Computed values

Ti6AlInN2 in P4/mmm
functional: PET-OMAD-S (machine-learned potential)
formation energy per atom: -1.04 eV/atom

VSrAsO6 in P312, trigonal
functional: MGGAC
average electron effective mass: 1.19 m_0

RuO4 in C2/c, monoclinic, ε_[100] = +1.5%, uniaxial
functional: PBEsol0
calculated band gap: 4.23 eV

AuK2Rb2Br2Cl in P2/m, monoclinic, (001) biaxial strain, ε = +3.6%
functional: BEEF-vdW
E_strain: 5.408 meV/atom
average in-plane stress (tensile positive): 0.597 GPa

Ir7Y4Ge6 in Im-3m, cubic
functional: r2SCAN+SOC
mean atomic volume: 17.2 Å³/atom

HgCaBaAs2 in Cmc21, orthorhombic
functional: GGA-PBEsol
mean atomic volume: 27.5 Å³/atom

SnPdS in Pca21, orthorhombic
functional: PET-OMat-S (machine-learned potential)
mean atomic volume: 20.0 Å³/atom

Pb5Au2 in R-3m, rhombohedral, at 1 gigapascals
functional: r2SCAN meta-GGA
volume change: -1.819 %

BeTe in F-43m
functional: GGA-PBEsol
mean atomic volume: 22.0 Å³/atom

Pd3CaGe in Imma, orthorhombic
functional: HSE06 hybrid DFT
remark: doubtful: it relaxed to a cell whose proportions differ from the given one's by over 8%
calculated band gap: 0.00 eV

Cr2V5Hf in I4/mmm, tetragonal
functional: SevenNet-l3i5 (machine-learned potential)
Hill-averaged shear modulus GH: 35.89 GPa
Young's modulus E in the Hill approximation: 100.9 GPa
C11: 249.7 GPa
C12: 144.7 GPa
C13: 141.5 GPa
C33: 240.7 GPa

double perovskite OsCuBa2O6
functional: GGA-PBEsol
a-axis length: 5.585 Å
unit-cell edge length c: 8.483 Å
volumetric mass density: 7.837 g/cc
average nearest-neighbor distance: 2.102 Å
smallest first-neighbour distance of oxygen: 1.910 Å
longest O–neighbour distance in the first coordination sphere: 2.046 Å

Co8Ti in I4/mmm, tetragonal, ε_[001] = -2.4%, uniaxial
functional: r2SCAN meta-GGA
remark: doubtful
magnetic moment per atom: 1.35 Bohr magnetons per atom

MgCs2H4 in I4/mmm, tetragonal
functional: GGA-PBEsol
formation energy per atom: -0.29 eV/atom

CuRuCaSi2 in I-4m2, tetragonal, (001) biaxial strain, ε = -0.5%
functional: GGA-PBEsol
electronic density of states near the Fermi level (within about 0.2 eV): 0.548 states/eV per atom
E_strain: 0.415 meV/atom
average in-plane stress (tensile positive): -0.749 GPa

Sr2Ag2PSb in P-6m2, at 1 GPa
functional: GGA-PBEsol
mean atomic volume: 24.6 Å³/atom

La2MgSiO6 in R-3, rhombohedral
functional: GGA-PBEsol
calculated min. direct gap: 4.177 eV

ordered ScTlTe1.75Se0.25 in R3m, rhombohedral
functional: r2SCAN meta-GGA
remark: doubtful: it includes the strain energy of another functional's geometry
formation energy per atom: -1.11 eV/atom

GaV2Si in P63/mmc, hexagonal
functional: PET-OMAD-S (machine-learned potential)
C44: 144.8 GPa
VRH Poisson's ratio: 0.267
longitudinal sound speed in the polycrystalline material: 6.290 km/s
vt (polycrystal): 3.547 km/s
Debye temperature from elastic constants: 480.0 K

InScZnO4 in R3m, +2% biaxial strain in the (0001) plane
functional: optB86b-vdW
calculated band gap: 1.73 eV

Ni2MnAs in P4/mmm, tetragonal
functional: MS-B86bl
remark: doubtful: it includes the strain energy of another functional's geometry
formation energy per atom: -0.26 eV/atom

GaTl2Cs3O6 in C2/m, monoclinic
functional: HSE06 hybrid DFT
calculated min. direct gap: 2.613 eV

In7P5As2 in I-4m2, tetragonal, (100) biaxial strain, ε = +3%
functional: PET-OMAD-S (machine-learned potential)
mean atomic volume: 27.3 Å³/atom

Zn4AuAgPt6 in I4/mmm, tetragonal
functional: GGA-PBEsol
frequency of the lowest Γ-point optical mode (negative values denote imaginary frequencies): 58.37 1/cm